DFT (r2SCAN) run on Mg2SeS (space group Pna2_1), (2 1 0) facet finished: specific surface energy = 0.6 J/m2
r²SCAN+rVV10 run on stannite CuZn2GaSe4 (space group I-42m), (1 0 2) facet finished: specific surface energy = 0.6 J/m2
DFT (r2SCAN) run on Pt2Sn (space group I4/mmm), (0 0 1) facet finished: specific surface energy = 1.2 J/m2
DFT (r2SCAN) run on YOsB2 (space group Pnma), (100) surface finished: specific surface energy = 2.4 J/m2
r²SCAN+rVV10 run on Ca3YTi4O12 (space group Pm), (0 2 1) facet finished: specific surface energy = 1.7 J/m2
DFT (r2SCAN) run on Fe13Pb2 (space group P-1), (0 1 0) facet finished: specific surface energy = 1.2 J/m2
r²SCAN+rVV10 run on ZnAuGaSe3 (space group Cm), (112) surface finished: specific surface energy = 0.4 J/m2
DFT (r2SCAN) run on MgPd2Sn2 (space group P-3m1), (0001) facet finished: specific surface energy = 0.8 J/m2